Simulation summary

Q: What does CCSD(T)//PBE0-D3(BJ) give for the gas-phase reaction ReCp(CO)2(NMe3) → ReCp(CO)(NMe3) + CO (remark: not checked against measurements)?
A: The ΔH_diss(298 K) of the bond is 256.8 kJ/mol.

Task: estimate the CCSD(T)//PBE0-D3(BJ) result for the gas-phase reaction Pb(OiPr)2 → Pb(OiPr) + OiPr (remark: not checked against measurements).
Answer: ΔH_diss(298 K) of the bond 287.7 kJ/mol